DFT results

| formula | space group | method | remark | formation enthalpy [eV/atom] |
|---|---|---|---|---|
| In₅P₂AsSb₂ | Imm2 | r2SCAN+SOC | doubtful: it includes the strain energy of another functional's geometry | -0.3 |
| LuAlSi | Cmcm | N12 | doubtful: it includes the strain energy of another functional's geometry | -0.7 |
| CaRhGa₃ | I4mm | r2SCAN+rVV10 | - | -0.6 |
| LaZnSi | P6₃/mmc | r²SCAN | - | -0.7 |
| Sc₄Pd₄SnPb | P4/m | LDA | doubtful: it includes the strain energy of another functional's geometry | -0.9 |
| SrCaIn2Al2Se8 | P422 | LDA | doubtful: it includes the strain energy of another functional's geometry | -1.1 |
| CaCuP₂ | Cmcm | LDA | doubtful: it includes the strain energy of another functional's geometry | -0.7 |
| Fr₂NaAlCl₆ | Fm3̄m | PET-MAD-S 1.6 (machine-learned potential) | - | -2.1 |
| TiZr₈ | P6/mmm | OFR2 | - | 0.0 |
| Zr2Sn | I4/mmm | r²SCAN | - | -0.5 |
| ScPtAu | I4mm | PET-OMat-S (machine-learned potential) | - | -0.9 |
| Sc₂HfGe₂ | P4/mbm | r²SCAN | - | -0.8 |
| Cu4C4N4Se3S | R3m | PBEsol | - | 0.3 |
| BaCaZn | P4/nmm | PET-OMAD-S (machine-learned potential) | - | -0.1 |
| Nb₃C₂ | R3̄c | r2SCAN+SOC | - | -0.7 |
| CaMgGe | P4/nmm | r2SCAN+rVV10 | doubtful: it includes the strain energy of another functional's geometry | -0.6 |
| Ti₄Fe₄CoIr₃In₄ | P4̄3m | SevenNet-0 (machine-learned potential) | - | -0.4 |
| MgBeGe2P4 | I-4 | HSE06 | - | -0.3 |
| Rh₂PtIn | I4/mmm | PET-OMAD-S (machine-learned potential) | - | -0.2 |
| Pt₃PdS₈ | R3̄m | r2SCAN+D3(BJ) | - | -0.4 |
| ScInGaAlO₆ | R3 | PBEsol | - | -2.5 |
| HfPdSi | P2₁/m | mBEEF | doubtful: it includes the strain energy of another functional's geometry | -1.0 |
| MgPd₃Cu₂ | P3̄m1 | r2SCAN-L | doubtful: it includes the strain energy of another functional's geometry | -0.4 |
| Cu₂SnCl₆ | R3̄ | r2SCAN+rVV10 | - | -1.0 |